At the r2SCAN+U and HSE06 level, CoNd2O6Pt [P2_1/c, no. 14] shows a high-frequency relative permittivity of 5.34, an ionic contribution to the dielectric constant of 9.89, a refr. index of 2.31, a Δn of 0.047, a reflectivity below the band gap of 0.157 and an electronic part of the polarisability (α_el) of 17.4 Å³ per formula unit.
At the DFT (r2SCAN) level, HfMgS6Sc2 [R3, no. 146] shows an elastic constant C15 of -0.9 GPa.
At the DFT (r2SCAN) level, pyrochlore lutetium pyrogermanate [Fd-3m, no. 227] shows a frequency of the most intense IR-active phonon of 403 cm-1, an integrated molar absorption coefficient of the strongest IR band of 5239 km/mol, an infrared intensity sum of 8756 km/mol and a highest polar LO phonon frequency of 718 cm-1.
At the DFT (r2SCAN) level, KMgP [P4/nmm, no. 129] (calculated at 300 K) shows a median mean free path of heat carriers of 23 nm, a median group speed of heat-conducting phonon modes of 2.9 km/s and a τ_median of heat-conducting phonons of 6.8 ps.
According to r2SCAN + SOC, p-type carriers in KHC3O2 [P2_1/c, no. 14] (remark: The holes are so heavy that they may hop rather than move in bands, which the calculation assumes) has a maximum power factor per unit relaxation time (PF/τ) at room temperature of 4.2 ×10¹⁰ W/(m K² s), a maximum power factor per unit relaxation time (PF/τ) at 600 K of 3.1 ×10¹⁰ W/(m K² s) and a maximum power factor per unit relaxation time (PF/τ) at 900 K of 2.3 ×10¹⁰ W/(m K² s).
At the DFT (r2SCAN) level, Co5LiS8 [F-43m, no. 216] shows a Li RMS displacement per axis at 298 K of 0.112 Å, a Co RMS displacement per axis at 298 K of 0.076 Å and a S RMS displacement per axis at 298 K of 0.080 Å.
According to r2SCAN+rVV10, Ba3GdInS6 [R-3c, no. 167] (calculated at 600 K) has a phonon frequency below which 50% of the heat is carried for a grain size of 100 nm of 44 cm-1 and a phonon frequency below which 90% of the heat is carried for a grain size of 100 nm of 143 cm-1.
At the DFT (r2SCAN) level, YRhGa [Pnma] shows an intraband plasma frequency Ω_p of 3.7 eV, a root mean square electron velocity on the Fermi surface of 0.41 ×10⁶ m/s, a ħω_ln of 11 meV, an α²F(ω)/ω-weighted RMS phonon energy of 14 meV, an electron-phonon coupling constant λ times mean square phonon energy of 110 meV² and a phonon energy at which the cumulative electron-phonon coupling λ(ω) reaches half its total of 12 meV.
At the DFT (r2SCAN) level, A15 trivanadium silicide shows a first moment of the normalized vanadium partial phonon density of states of 210 cm-1 and a first moment of the normalized silicon partial phonon density of states of 315 cm-1.
According to DFT (r2SCAN), VSe (vanadium monoselenide) [P6_3/mmc, no. 194] has a thermal expansion coefficient along the a axis at room temperature of 9.8 10⁻⁶/K, an α_b (300 K) of 9.8 10⁻⁶/K and an axial thermal expansivity α_c at room temperature of 13.5 10⁻⁶/K.
According to DFT (r2SCAN), Li2HfF6 [P-31m] has a high-frequency relative permittivity of 2.23, an ionic contribution to the dielectric constant of 6.29, a refr. index of 1.49, a Δn of 0.007, a reflectivity below the band gap of 0.039 and an electronic part of the polarisability (α_el) of 6.78 Å³ per formula unit.
At the r2SCAN + SOC level, p-type carriers in Bi2OSr4 [P2_1/m, no. 11] (remark: The undoped crystal's own electrons and holes change the coefficient by 10 μV/K or more up to 10¹⁹ per cm³ at 600 K and up to 10²⁰ at 900 K, and the second set's often at heavier doping and lower temperature too. Those values, of which some even have their sign reversed, hang on the gap, and on giving electrons and holes the same relaxation time. r2SCAN usually makes a gap too narrow. HSE06 gives these bands a gap of 0.14 eV) shows a maximum power factor per unit relaxation time (PF/τ) at room temperature of 3.1 ×10¹⁰ W/(m K² s), a maximum power factor per unit relaxation time (PF/τ) at 600 K of 9.0 ×10¹⁰ W/(m K² s) and a maximum power factor per unit relaxation time (PF/τ) at 900 K of 13 ×10¹⁰ W/(m K² s).